DFT results

CNNb4V2 (space group P-3m1, No. 164) | MACE-MPA-0 (machine-learned potential) | lowest zone-centre optic mode frequency (negative when imaginary) -64.75 cm⁻¹